DFT results

crystal  system  functional  remark  spin-up minus spin-down electron count in the atom's Voronoi cell [electrons]
Ge  (C_Ge + N_Ge) complex, at the measured lattice, charge -2, spin 1/2, about C1 symmetry, nucleus: Ge with 3 Ge at 2.49 to 2.54 Å, 3.22 Å from the atom with the most spin  r2SCAN on HSE06 geometries  probably depends on the cell's size  0.127